Computed values

When In5AuNi2Pd2 in Pm, #6 is calculated with PBEsol, the ΔEf is -0.29 eV/atom.